## monoclinic Na2In3Ge (sodium indium germanide) (Cm)
r2SCAN meta-GGA results
heat of formation: -0.21 eV per atom

## orthorhombic Sc3AuN (scandium gold nitride) (Imma)
r2SCAN meta-GGA results
average volume per atom: 16.8 Å3/atom

## monoclinic MgNiGe2O6 (C2/c)
HSE06 hybrid DFT results
Λ_50 at 300 K (phonon BTE, HSE06): 82.5 nm
proportion of heat-carrying phonon scattering due to 4-phonon interactions at 300 K (Peierls-Boltzmann equation, HSE06 hybrid functional): 3.4 %

## tetragonal YPt5Al2 intermetallic (I4/mmm)
G₀W₀@r2SCAN results
G0W0 electron lifetime at 2 eV: 13.7 fs
G0W0 electron inelastic mean free path at 2 eV: 7.0 nm
G0W0 electron inelastic mean free path at 5 eV: 1.7 nm
τ_h at 2 eV (G₀W₀): 13.5 fs
inelastic mean free path (IMFP) of 2 eV holes from G₀W₀: 4.1 nm